Computed values

According to r2SCAN, CsAuSe2 in P4/mbm (at a pressure of 2 GPa) has a hole mass (harmonic mean over directions) of 0.945 m_e.
According to CHGNet 0.3.0 (machine-learned potential), a two-dimensional (2D) nanosheet of ordered PbS0.5Se0.5 (under an in-plane biaxial strain of +0.8%) has an energy relative to the unstrained cell of 0.535 meV/atom and a mean in-plane stress, positive in tension of 0.226 N/m.
At the r2SCAN level, Ba2Zn4Si3GeO14 in Pm shows a volume of 14.3 Å³ per atom.
At the RPA@r²SCAN level, Cr2CN in Pmmn shows an energy relative to the P-6m2 order of 6.085 meV/atom.